r2SCAN meta-GGA run on LaNiRhSn2 (P4/nmm), (100) surface, 4.4 Å film (remark: doubtful) finished: near-Fermi-level density of states (DOS, window half-width ≈ 0.2 eV) = 0.842 states/eV per atom
r²SCAN+SOC run on Au2Ga2Sb (P63/mmc), (0001) surface, 12.8 Å film finished: theoretical E_gap = 0.0 eV
r²SCAN+rVV10 run on (110)-oriented Hf3Cu surface (P4/mmm), d_slab = 8.8 Å finished: specific surface energy = 2.1 J m-2
GGA-PBEsol run on CuSn2, film with its surfaces parallel to the (001) planes, about 12 Å thick, with aluminum in place of the outermost tin finished: average nearest-neighbour interatomic distance = 2.624 angstrom, thickness excluding van der Waals radii = 9.107 angstrom, substituent–host nearest-neighbor distance in the film = 2.485 angstrom
DFT-LDA run on Ga2AlP3 (Pm), neutral point defect V_Al (site 1 of 2), supercell size: 24 atoms, reference: pure elements (remark: doubtful: it includes the strain energy of another functional's geometry) finished: E_form = 4.9 eV
GGA-PBEsol run on (100)-oriented Ti4Nb4Zn surface (I4/mmm), d_slab = 18.7 Å finished: specific surface energy = 2.3 J m-2
HSE06 hybrid DFT run on Zr6C5O (C2/m), (010) surface, 9.9 Å film finished: theoretical E_gap = 0.0 eV
HSE06 hybrid DFT run on Y2Pt5Si2 (P4/mmm), neutral point defect V_Y (12-fold site), cell size N_atoms = 36 finished: near-Fermi-level density of states (DOS, window half-width ≈ 0.4 eV) = 0.338 states/eV per atom